| Formula | Case | Theory | Strongest Raman line between 900 and 1050 cm⁻¹ [cm⁻¹] | Scattering efficiency of the strongest Raman line between 900 and 1050 cm⁻¹ [10⁻⁹ per cm and steradian] | Scattering efficiency of all the Raman lines between 900 and 1050 cm⁻¹, longitudinal ones aside [10⁻⁹ per cm and steradian] | Share of the strongest Raman line between 900 and 1050 cm⁻¹ in the area of all above 50 cm⁻¹, longitudinal ones aside [%] | Highest vibration at Γ, without the longitudinal shift [cm⁻¹] |
|---|---|---|---|---|---|---|---|
| dolomite-type MgSn(BO3)2 | window: 900 1050 | DFT-r2SCAN | 940 | 2.0 | 2.0 | 1 | 1247 |